First-principles data

Calculations on HfZr2Pt (Imm2) with r²SCAN yield a volume of 20 Å³/atom.
With r²SCAN, we obtain for LiSnF5 (C2/c) an elastic constant (C46) of 4.3 GPa.
With r²SCAN, we obtain for monoclinic La5Os2O12 (No. 12) a mean electron effective mass of 9.80 m_e.
With r²SCAN, we obtain for orthorhombic SrCa5Au6 (No. 65) a plasma frequency of 5.91 eV, a rms Fermi velocity of 7.01 ×10⁵ m/s, a resistivity times mean free path of 10.7 ×10⁻¹⁶ Ω m², a lowest plasma frequency of 5.80 eV, a highest plasma frequency of 6.01 eV and a resistivity times mean free path along best axis of 10.6 ×10⁻¹⁶ Ω m².
With r²SCAN, we obtain for W2SiP (P4mm) a bulk modulus of 249 GPa.
Calculations on monoclinic Pd5P2 (No. 15) with r²SCAN yield a plasma frequency of 2.75 eV, a rms Fermi velocity of 3.90 ×10⁵ m/s, a resistivity times mean free path of 27.0 ×10⁻¹⁶ Ω m², a lowest plasma frequency of 2.46 eV, a highest plasma frequency of 2.89 eV and a resistivity times mean free path along best axis of 24.6 ×10⁻¹⁶ Ω m².
Calculations on orthorhombic Sr7Al4Sn9 (No. 42) with r²SCAN yield a resistivity times mean free path along worst axis of 106 ×10⁻¹⁶ Ω m².
With r2SCAN+U, we obtain for monoclinic BaSrCoO4 (No. 11) an electron density of states mass of 23 m_e, an effective density of conduction states at 300 K of 2.8e+21 per cm³, a distance to the next conduction band of its spin of 0.00 eV, a hole mass of 31 m_e, a hole density of states mass of 20 m_e and an effective density of valence states at 300 K of 2.2e+21 per cm³.
With r2SCAN+rVV10, we obtain for TlAgTe (Pnma) a nearest neighbours (Ag–Te) of 2.79 Å and a nearest neighbours (Tl–Ag) of 3.35 Å.
With r²SCAN, we obtain for monoclinic Sr2Cu2ZrS5 (No. 12) a shear modulus of 34.4 GPa, a Young's modulus of 87.2 GPa, a Poisson ratio of 0.27, a density of 4.44 g/cm³, a hydrostatic bulk modulus of 61.9 GPa and a universal anisotropy index of 0.54.
Calculations on NaLiMnCl6 (P312) with r2SCAN+U yield a mean electron effective mass of 4.30 m_e.
With r2SCAN+rVV10, we obtain for La6SbAs3Se2 (C2/m) (remark: metallic, and in good metals electrons carry most of the heat) a bulk over shear modulus of 1.72, a longitudinal sound speed of 4.48 km/s, a transverse sound speed of 2.57 km/s, a mean sound speed of 2.85 km/s, a Debye temperature of 273 K and a minimum lattice thermal conductivity of 0.56 W/(m K).